First-principles data

Within DFT-r2SCAN, oxygen interstitial near the heterointerface of an amorphous HfO₂ film on amorphous In₂O₃ (2.5 Å into the amorphous HfO2 from interface 1, bonded to 2 Hf + 1 O at charge +2, bonded to 3 Hf at charge -2) (remark: one site in one model; a metastable level in HSE06; its depth differs with its charge; the same calculation in HSE06 missed its lab check) is found to have a (+2/+1) charge transition level above the VBM of amorphous In₂O₃ of 0.52 eV.